DFT results

Within r²SCAN, LuCoBeSi [Cmcm, #63] is found to have a volume of 14.2 Å³/atom. Mn₇As₈ [P-3m1, #164] was studied in r²SCAN, where its net moment equals 1.59 μB/atom.